DFT results

[PBE0-D3(BJ)/SMD//B3LYP-D4 with 12 explicit outer waters] the aqueous equilibrium [Cr(H2O)6]³⁺ + Cl⁻ ⇌ [CrCl(H2O)5]²⁺ + H2O (remark: the same calculation in ωB97M-V/SMD missed its lab check; the method's mean absolute error on like measurements is 2.2 log units): log stability constant (log₁₀ K) at 25 °C = -0.6
[LC-ωPBE-D3(BJ)/SMD//B3LYP-D4 with no outer waters] [In(H₂O)₆]³⁺(aq) + C₄H₄O₅²⁻(aq) ⇌ [In(C₄H₄O₅)(H₂O)₃]⁺(aq) + 3 H₂O, ligand, in any protonation state: L-malate (remark: the same calculation in ωB97M-V/SMD missed its lab check; the method's mean absolute error on like measurements is 8.8 log units): log stability constant (log₁₀ K) at 25 °C = 20.4
[PBE0-D3(BJ)/SMD//B3LYP-D4 with no outer waters] complex formation equilibrium NH₂OH + [Cu(H₂O)₆]²⁺ ⇌ [Cu(NH₂OH)(H₂O)₅]²⁺ + H₂O in aqueous medium, ligand, in any protonation state: hydroxylamine (remark: the same calculation in ωB97M-V/SMD missed its lab check; the method's mean absolute error on like measurements is 8.8 log units): log stability constant (log₁₀ K) at 25 °C = 6.2
[ωB97M-V/SMD//B3LYP-D4 with 12 explicit outer waters] reaction of [Fe(H₂O)₆]²⁺ with CN⁻ in water to give [Fe(CN)(H₂O)₅]⁺ and H₂O, ligand, in any protonation state: cyanide (remark: this method missed its lab check; the method's mean absolute error on like measurements is 1.8 log units): log stability constant (log₁₀ K) at 25 °C = 5.1, standard Gibbs energy of reaction (ΔrG°) at 25 °C = -28.9 kJ mol⁻¹